Relaxed structures from a DFT study of SiF2CH3 adsorbed on Co/Si-terminated CoSi2(110)

They can include metastable forms and reference structures, such as a clean host or a free molecule. Learned potentials proposed many of the starting structures, and made any amorphous part.

A slab (CCo30F2H3Si61), relaxed in rev-vdW-DF2 with the first 54 atoms held:
97
Lattice="11.3475 0 0 -3.7825 10.6985 0 0 0 25" pbc="T T F"
Co 0 0 6
Si 6.935 0.446 6
Si 9.456 1.337 6
Co 5.043 1.783 6
Si 0.63 2.229 6
Si 3.152 3.12 6
Co -1.261 3.566 6
Si 5.674 4.012 6
Si 8.195 4.904 6
Co 3.783 5.349 6
Si -0.63 5.795 6
Si 1.891 6.687 6
Co -2.522 7.132 6
Si 4.413 7.578 6
Si 6.935 8.47 6
Co 2.522 8.915 6
Si -1.891 9.361 6
Si 0.63 10.253 6
Si 1.261 0.446 7.891
Co 8.195 0.892 7.891
Si 3.783 1.337 7.891
Si 6.304 2.229 7.891
Co 1.891 2.675 7.891
Si 8.826 3.12 7.891
Si 0 4.012 7.891
Co 6.935 4.458 7.891
Si 2.522 4.904 7.891
Si 5.043 5.795 7.891
Co 0.63 6.241 7.891
Si 7.565 6.687 7.891
Si -1.261 7.578 7.891
Co 5.674 8.024 7.891
Si 1.261 8.47 7.891
Si 3.782 9.361 7.891
Co -0.63 9.807 7.891
Si 6.304 10.253 7.891
Co 0 0 9.783
Si 6.935 0.446 9.783
Si 9.456 1.337 9.783
Co 5.043 1.783 9.783
Si 0.63 2.229 9.783
Si 3.152 3.12 9.783
Co -1.261 3.566 9.783
Si 5.674 4.012 9.783
Si 8.195 4.904 9.783
Co 3.783 5.349 9.783
Si -0.63 5.795 9.783
Si 1.891 6.687 9.783
Co -2.522 7.132 9.783
Si 4.413 7.578 9.783
Si 6.935 8.47 9.783
Co 2.522 8.915 9.783
Si -1.891 9.361 9.783
Si 0.63 10.253 9.783
Co 8.205 0.89 11.607
Co 6.932 4.467 11.606
Co 5.675 8.015 11.609
Si 1.239 0.434 11.7
Si 3.798 1.328 11.679
Si 6.311 2.232 11.684
Co 1.884 2.673 11.715
Si 8.815 3.122 11.691
Si -0.025 4.006 11.703
Si 2.521 4.9 11.674
Si 5.038 5.796 11.704
Co 0.629 6.24 11.709
Si 7.568 6.688 11.705
Si -1.282 7.578 11.7
Si 1.265 8.488 11.677
Si 3.79 9.359 11.685
Co -0.64 9.807 11.671
Si 6.306 10.24 11.695
Si 6.99 0.466 13.543
Co 5.07 1.788 13.546
Si 0.522 2.187 13.492
Si 3.258 3.148 13.467
Si -0.733 5.766 13.492
Si 1.993 6.724 13.465
Co 2.544 8.925 13.541
Si -1.934 9.345 13.515
Si 0.682 10.268 13.511
Si 9.386 1.302 13.566
Co 10.036 3.553 13.567
Si 5.73 4.044 13.552
Si 8.108 4.882 13.578
Co 3.76 5.34 13.622
Co 8.791 7.132 13.579
Si 4.48 7.586 13.581
Si 6.84 8.433 13.578
Co 7.536 10.669 13.574
Si 3.198 5.227 15.842
F 1.793 4.447 16.115
F 2.926 6.69 16.498
H 4.617 3.367 16.666
H 5.426 4.941 16.896
C 4.461 4.417 16.957
H 4.099 4.452 17.996

A slab (CCo30F2H3Si61), relaxed in rev-vdW-DF2 with the first 54 atoms held:
97
Lattice="11.3475 0 0 -3.7825 10.6985 0 0 0 25" pbc="T T F"
Co 0 0 6
Si 6.935 0.446 6
Si 9.456 1.337 6
Co 5.043 1.783 6
Si 0.63 2.229 6
Si 3.152 3.12 6
Co -1.261 3.566 6
Si 5.674 4.012 6
Si 8.195 4.904 6
Co 3.783 5.349 6
Si -0.63 5.795 6
Si 1.891 6.687 6
Co -2.522 7.132 6
Si 4.413 7.578 6
Si 6.935 8.47 6
Co 2.522 8.915 6
Si -1.891 9.361 6
Si 0.63 10.253 6
Si 1.261 0.446 7.891
Co 8.195 0.892 7.891
Si 3.783 1.337 7.891
Si 6.304 2.229 7.891
Co 1.891 2.675 7.891
Si 8.826 3.12 7.891
Si 0 4.012 7.891
Co 6.935 4.458 7.891
Si 2.522 4.904 7.891
Si 5.043 5.795 7.891
Co 0.63 6.241 7.891
Si 7.565 6.687 7.891
Si -1.261 7.578 7.891
Co 5.674 8.024 7.891
Si 1.261 8.47 7.891
Si 3.782 9.361 7.891
Co -0.63 9.807 7.891
Si 6.304 10.253 7.891
Co 0 0 9.783
Si 6.935 0.446 9.783
Si 9.456 1.337 9.783
Co 5.043 1.783 9.783
Si 0.63 2.229 9.783
Si 3.152 3.12 9.783
Co -1.261 3.566 9.783
Si 5.674 4.012 9.783
Si 8.195 4.904 9.783
Co 3.783 5.349 9.783
Si -0.63 5.795 9.783
Si 1.891 6.687 9.783
Co -2.522 7.132 9.783
Si 4.413 7.578 9.783
Si 6.935 8.47 9.783
Co 2.522 8.915 9.783
Si -1.891 9.361 9.783
Si 0.63 10.253 9.783
Co 8.197 0.883 11.609
Co 6.944 4.457 11.607
Co 5.672 8.033 11.606
Si 1.24 0.445 11.7
Si 3.787 1.355 11.676
Si 6.312 2.227 11.684
Co 1.881 2.674 11.672
Si 8.827 3.108 11.695
Si -0.022 4.001 11.7
Si 2.536 4.894 11.678
Si 5.05 5.798 11.683
Co 0.623 6.239 11.716
Si 7.554 6.689 11.691
Si -1.286 7.572 11.703
Si 1.26 8.466 11.673
Si 3.778 9.362 11.704
Co -0.632 9.806 11.708
Si 6.307 10.254 11.705
Co 5.066 1.793 13.54
Si 0.584 2.212 13.513
Si 3.205 3.137 13.509
Si 5.728 4.032 13.542
Co 3.809 5.354 13.546
Si -0.739 5.754 13.493
Si 1.998 6.715 13.467
Si -1.992 9.332 13.492
Si 0.732 10.29 13.465
Si 7.001 0.454 13.58
Si 9.363 1.301 13.578
Co 10.056 3.538 13.574
Si 8.124 4.869 13.566
Co 8.775 7.12 13.567
Si 4.469 7.61 13.551
Si 6.847 8.447 13.578
Co 2.5 8.907 13.621
Co 7.53 10.697 13.579
Si 1.948 8.802 15.843
F 0.563 7.99 16.127
F 1.642 10.263 16.491
H 3.412 6.983 16.678
H 4.186 8.577 16.892
C 3.234 8.031 16.96
H 2.875 8.068 18

A slab (CCo30F2H3Si61), relaxed in rev-vdW-DF2 with the first 54 atoms held:
97
Lattice="11.3475 0 0 -3.7825 10.6985 0 0 0 25" pbc="T T F"
Co 0 0 6
Si 6.935 0.446 6
Si 9.456 1.337 6
Co 5.043 1.783 6
Si 0.63 2.229 6
Si 3.152 3.12 6
Co -1.261 3.566 6
Si 5.674 4.012 6
Si 8.195 4.904 6
Co 3.783 5.349 6
Si -0.63 5.795 6
Si 1.891 6.687 6
Co -2.522 7.132 6
Si 4.413 7.578 6
Si 6.935 8.47 6
Co 2.522 8.915 6
Si -1.891 9.361 6
Si 0.63 10.253 6
Si 1.261 0.446 7.891
Co 8.195 0.892 7.891
Si 3.783 1.337 7.891
Si 6.304 2.229 7.891
Co 1.891 2.675 7.891
Si 8.826 3.12 7.891
Si 0 4.012 7.891
Co 6.935 4.458 7.891
Si 2.522 4.904 7.891
Si 5.043 5.795 7.891
Co 0.63 6.241 7.891
Si 7.565 6.687 7.891
Si -1.261 7.578 7.891
Co 5.674 8.024 7.891
Si 1.261 8.47 7.891
Si 3.782 9.361 7.891
Co -0.63 9.807 7.891
Si 6.304 10.253 7.891
Co 0 0 9.783
Si 6.935 0.446 9.783
Si 9.456 1.337 9.783
Co 5.043 1.783 9.783
Si 0.63 2.229 9.783
Si 3.152 3.12 9.783
Co -1.261 3.566 9.783
Si 5.674 4.012 9.783
Si 8.195 4.904 9.783
Co 3.783 5.349 9.783
Si -0.63 5.795 9.783
Si 1.891 6.687 9.783
Co -2.522 7.132 9.783
Si 4.413 7.578 9.783
Si 6.935 8.47 9.783
Co 2.522 8.915 9.783
Si -1.891 9.361 9.783
Si 0.63 10.253 9.783
Co 8.2 0.886 11.606
Co 6.944 4.456 11.607
Co 5.668 8.033 11.609
Si 1.238 0.445 11.7
Si 3.788 1.352 11.678
Si 6.31 2.228 11.684
Co 1.882 2.671 11.671
Si 8.829 3.111 11.696
Si -0.02 4.001 11.701
Si 2.538 4.891 11.677
Si 5.05 5.799 11.684
Co 0.627 6.239 11.711
Si 7.552 6.689 11.691
Si -1.286 7.57 11.703
Si 1.259 8.469 11.674
Si 3.778 9.362 11.704
Co -0.635 9.804 11.713
Si 6.306 10.253 11.705
Co 5.064 1.791 13.546
Si 0.587 2.212 13.514
Si 3.205 3.135 13.511
Si 5.73 4.029 13.543
Co 3.811 5.354 13.54
Si -0.733 5.758 13.496
Si 1.997 6.717 13.467
Si -2 9.331 13.488
Si 0.731 10.293 13.466
Co 11.31 -0.001 13.58
Si 7 0.459 13.555
Si 9.366 1.304 13.576
Co 10.058 3.54 13.575
Si 8.126 4.867 13.565
Co 8.775 7.118 13.566
Si 4.467 7.615 13.576
Si 6.843 8.445 13.582
Co 2.5 8.907 13.622
Si 2.003 8.646 15.844
F 0.416 8.407 16.127
F 2.683 7.318 16.493
H 5.788 0.286 16.671
H 3.605 10.223 16.888
C 2.521 10.055 16.957
H 2.263 9.805 17.998

A slab (CCo30F2H3Si61), relaxed in rev-vdW-DF2 with the first 54 atoms held:
97
Lattice="11.3475 0 0 -3.7825 10.6985 0 0 0 25" pbc="T T F"
Co 0 0 6
Si 6.935 0.446 6
Si 9.456 1.337 6
Co 5.043 1.783 6
Si 0.63 2.229 6
Si 3.152 3.12 6
Co -1.261 3.566 6
Si 5.674 4.012 6
Si 8.195 4.904 6
Co 3.783 5.349 6
Si -0.63 5.795 6
Si 1.891 6.687 6
Co -2.522 7.132 6
Si 4.413 7.578 6
Si 6.935 8.47 6
Co 2.522 8.915 6
Si -1.891 9.361 6
Si 0.63 10.253 6
Si 1.261 0.446 7.891
Co 8.195 0.892 7.891
Si 3.783 1.337 7.891
Si 6.304 2.229 7.891
Co 1.891 2.675 7.891
Si 8.826 3.12 7.891
Si 0 4.012 7.891
Co 6.935 4.458 7.891
Si 2.522 4.904 7.891
Si 5.043 5.795 7.891
Co 0.63 6.241 7.891
Si 7.565 6.687 7.891
Si -1.261 7.578 7.891
Co 5.674 8.024 7.891
Si 1.261 8.47 7.891
Si 3.782 9.361 7.891
Co -0.63 9.807 7.891
Si 6.304 10.253 7.891
Co 0 0 9.783
Si 6.935 0.446 9.783
Si 9.456 1.337 9.783
Co 5.043 1.783 9.783
Si 0.63 2.229 9.783
Si 3.152 3.12 9.783
Co -1.261 3.566 9.783
Si 5.674 4.012 9.783
Si 8.195 4.904 9.783
Co 3.783 5.349 9.783
Si -0.63 5.795 9.783
Si 1.891 6.687 9.783
Co -2.522 7.132 9.783
Si 4.413 7.578 9.783
Si 6.935 8.47 9.783
Co 2.522 8.915 9.783
Si -1.891 9.361 9.783
Si 0.63 10.253 9.783
Co 1.89 2.684 11.609
Co 0.633 6.232 11.607
Co -0.64 9.809 11.607
Si 1.259 0.458 11.696
Co 8.205 0.892 11.67
Si 3.775 1.339 11.685
Si 6.3 2.21 11.677
Si 8.847 3.12 11.7
Si -0.003 4.01 11.705
Co 6.936 4.458 11.71
Si 2.527 4.903 11.704
Si 5.044 5.799 11.674
Si 7.59 6.692 11.703
Si -1.25 7.576 11.691
Co 5.681 8.026 11.714
Si 1.254 8.467 11.684
Si 3.767 9.371 11.678
Si 6.326 10.265 11.7
Si 6.884 0.431 13.512
Si 9.498 1.353 13.515
Co 5.021 1.773 13.541
Si 5.571 3.973 13.465
Si 8.299 4.933 13.491
Si 4.307 7.552 13.467
Si 7.042 8.511 13.492
Co 2.496 8.911 13.546
Si 0.575 10.233 13.543
Co 0.029 0.029 13.574
Si 0.725 2.266 13.578
Si 3.085 3.113 13.581
Co -1.225 3.566 13.579
Co 3.806 5.359 13.623
Si -0.543 5.816 13.578
Si 1.836 6.654 13.553
Co -2.47 7.146 13.566
Si -1.821 9.397 13.566
Si 4.378 5.478 15.84
F 5.799 6.231 16.104
F 4.621 4.013 16.503
H 3.004 7.373 16.66
H 2.16 5.819 16.9
C 3.136 6.321 16.955
H 3.5 6.283 17.993
